Calculated properties

reaction Al(CH3)3Cl* + Cu* → Al(CH3)2Cl* + Cu(CH3)* on Cu(111)
functional: rev-vdW-DF2
remark: this method missed its lab check; the saddle is only one stage's, and another may be higher; DFT didn't follow the whole path
activation energy Ea (reference: reactants adsorbed separately): 0.01 eV

adsorbed RuO3(OH) + adsorbed H → adsorbed RuO3 + adsorbed H2O on Al-terminated RuAl(100)
functional: RPBE//rev-vdW-DF2
remark: a much lower path may exist; probably too high; only an estimate, as no saddle converged
activation energy Ea (reference: reactants adsorbed separately): 2.38 eV

the reaction TaCl2* + H* → TaCl* + HCl* on Si-terminated TaSi2(10-12)
functional: RPBE//rev-vdW-DF2
activation energy Ea (reference: reactants adsorbed separately): 1.34 eV

reaction Ru(acac)* + O* → Ru* + CH3C(O)2CHC(CH3)O* on Ru(10-11), acac: acetylacetonate
functional: RPBE//rev-vdW-DF2
remark: close to its periodic image, so may depend on the cell's size; the saddle is only one stage's, and another may be higher; the barrier may be too low, as DFT didn't follow the whole path; DFT didn't follow the whole path; the saddle is mainly another motion than the bond's breaking
activation energy Ea (reference: reactants adsorbed separately): 1.98 eV

*CH3C(O)NCH + *O → *CH3C(O)NC + *OH on Rh(111)
functional: rev-vdW-DF2
remark: this method missed its lab check
activation energy Ea (reference: reactants adsorbed separately): 1.55 eV

reaction MoO2Cl2* + Si* → MoO2Cl* + SiCl* on Si-terminated tetragonal MoSi2(112) precovered with 16.9 Si per nm², 1.24 nm² cell
functional: rev-vdW-DF2
remark: this method missed its lab check on clean surfaces' barriers; the surface itself rearranges; the layer rearranges into a lower form than its reference; the layer has a lower arrangement that the search missed; the barrier may be too low, as DFT didn't follow the whole path; DFT didn't follow the whole path
activation energy Ea (reference: reactants adsorbed separately): 0.18 eV

the reaction cyclo[C(CHCH)CHCHCHCH]* + O* → cyclo[C(CHCH)CCHCHCH]* + OH* on Ir(211)
functional: optB88-vdW//rev-vdW-DF2
remark: the same calculation in rev-vdW-DF2 missed its lab check
activation energy Ea (reference: reactants adsorbed separately): 1.92 eV

ScCp2Cl dechlorination (ScCp2Cl* + AlI2* → ScCp2* + AlClI2*) over Al/Sc-terminated Al3Sc(111)
functional: optB88-vdW//rev-vdW-DF2
remark: the same calculation in rev-vdW-DF2 missed its lab check
activation energy Ea (reference: reactants adsorbed separately): 0.36 eV

reaction NiCp(NO)* + H* → Ni(NO)* + CpH* on Si-terminated NiSi2(111)
functional: rev-vdW-DF2
remark: this method missed its lab check; a much lower path may exist
activation energy Ea (reference: reactants adsorbed separately): 1.58 eV

*CoCl2 + *Zn → *CoCl + *ZnCl on Co(0001)
functional: optB88-vdW//rev-vdW-DF2
remark: the same calculation in rev-vdW-DF2 missed its lab check; the saddle is only one stage's, and another may be higher; DFT didn't follow the whole path; the saddle is mainly another motion than the bond's breaking
activation energy Ea (reference: reactants adsorbed separately): 0.38 eV

reaction Mo((CH3)3CN)2(N(CH3)2)2* + H* → Mo((CH3)3CN)2(N(CH3)2)* + HN(CH3)2* on Mo(110) precovered with 9.1 H per nm², 1.75 nm² cell
functional: optB88-vdW//rev-vdW-DF2
remark: the same calculation in rev-vdW-DF2 missed its lab check on clean surfaces' barriers; the barrier may be too low, as DFT didn't follow the whole path; DFT didn't follow the whole path
activation energy Ea (reference: reactants adsorbed separately): 1.40 eV

the reaction H2O* + O* → 2 OH* on Sc/Si-terminated ScSi(010) (axes c < a < b)
functional: r2SCAN+rVV10//rev-vdW-DF2
remark: the same calculation in rev-vdW-DF2 missed its lab check; the program warned about an electronic state; a lower minimum lies just before the saddle; the top lies below the separated reactants or products
activation energy Ea (reference: reactants adsorbed separately): -0.24 eV

*NH3 + *F → *NH2 + *HF on W(110)
functional: optB88-vdW//rev-vdW-DF2
remark: the same calculation in rev-vdW-DF2 missed its lab check; a lower minimum lies just before the saddle
activation energy Ea (reference: reactants adsorbed separately): 1.09 eV

the reaction Al(C2H5)3* + NiCl2* → Al(C2H5)3Cl* + NiCl* on Al/Ni-terminated NiAl(110)
functional: r2SCAN+rVV10//rev-vdW-DF2
remark: the same calculation in rev-vdW-DF2 missed its lab check; the saddle is only one stage's, and another may be higher; DFT didn't follow the whole path
activation energy Ea (reference: reactants adsorbed separately): 1.03 eV

step in which adsorbed Ti(NH2)F and adsorbed H react to give adsorbed Ti(NH2) and adsorbed HF on N/Ti-terminated TiN(100)
functional: optB88-vdW//rev-vdW-DF2
remark: the same calculation in rev-vdW-DF2 missed its lab check; freeing the products takes more than this barrier; a much lower path may exist; a reactant or product has no intact minimum
activation energy Ea (reference: reactants adsorbed separately): 2.68 eV

adsorbed NbI5 + adsorbed Si → adsorbed NbI4 + adsorbed SiI on Si-terminated NbSi2(10-12)
functional: r2SCAN+rVV10//rev-vdW-DF2
remark: the same calculation in rev-vdW-DF2 missed its lab check; only an estimate, as no saddle converged
activation energy Ea (reference: reactants adsorbed separately): 0.66 eV

reaction CoCl2* + SiCl3* → CoCl* + SiCl4* on the Si-terminated CoSi2(111) surface
functional: RPBE//rev-vdW-DF2
remark: further bonds break past the saddle
activation energy Ea (reference: reactants adsorbed separately): 1.22 eV

the reaction Co(tmeda)Cl2* + Al(C2H5)3* → Co(tmeda)Cl* + Al(C2H5)3Cl* on Al/Co-terminated CoAl(110), tmeda: tetramethylethylenediamine
functional: r2SCAN+rVV10//rev-vdW-DF2
remark: the same calculation in rev-vdW-DF2 missed its lab check; the energy of spin polarization is rev-vdW-DF2's; may be too high, as its change with spin is borrowed; only an estimate, as no saddle converged; the slab's lower magnetic state isn't used
activation energy Ea (reference: reactants adsorbed separately): 1.02 eV

TiF4(ads) + AlCl3(ads) → AlCl3F(ads) + TiF3(ads) on Al-terminated γ-TiAl(110)
functional: r2SCAN+rVV10//rev-vdW-DF2
remark: the same calculation in rev-vdW-DF2 missed its lab check; the slab's lower magnetic state isn't used
activation energy Ea (reference: reactants adsorbed separately): 0.92 eV

adsorbed TiCl4 + adsorbed H → adsorbed TiCl3 + adsorbed HCl on Al-terminated Al3Ti(110)
functional: optB88-vdW//rev-vdW-DF2
remark: the same calculation in rev-vdW-DF2 missed its lab check
activation energy Ea (reference: reactants adsorbed separately): 1.92 eV

reaction Ta((CH3)3CN)(N(CH3)2)2(NH2)* + H* → Ta((CH3)3CN)(N(CH3)2)(NH2)* + HN(CH3)2* on N-terminated ε-TaN(10-11)
functional: rev-vdW-DF2
remark: this method missed its lab check; a lower minimum lies just before the saddle
activation energy Ea (reference: reactants adsorbed separately): 1.56 eV

reaction Rh(Me-amd)* + H* → Rh* + HMe-amd* on Al/Rh-terminated RhAl(110), HMe-amd: N,N'-dimethylacetamidine, Me-amd: N,N'-dimethylacetamidinate
functional: optB88-vdW//rev-vdW-DF2
remark: the same calculation in rev-vdW-DF2 missed its lab check; the saddle is only one stage's, and another may be higher; a lower path, on which other bonds change too, may exist; DFT didn't follow the whole path
activation energy Ea (reference: reactants adsorbed separately): 1.36 eV

*CHCHCO + *O → *CCHCO + *OH on Ni(111)
functional: rev-vdW-DF2
remark: this method missed its lab check
activation energy Ea (reference: reactants adsorbed separately): 1.35 eV

adsorbed MoCl2 + adsorbed H → adsorbed MoCl + adsorbed HCl on Si-terminated Mo5Si3(110)
functional: r2SCAN+rVV10//rev-vdW-DF2
remark: the same calculation in rev-vdW-DF2 missed its lab check; only an estimate, as no saddle converged
activation energy Ea (reference: reactants adsorbed separately): 2.38 eV

*MoO(OH)Br2 + *H → *MoOBr2 + *H2O over Mo/N-terminated β-phase Mo2N(001)
functional: r2SCAN+rVV10//rev-vdW-DF2
remark: the same calculation in rev-vdW-DF2 missed its lab check; the saddle is only one stage's, and another may be higher; DFT didn't follow the whole path
activation energy Ea (reference: reactants adsorbed separately): 2.09 eV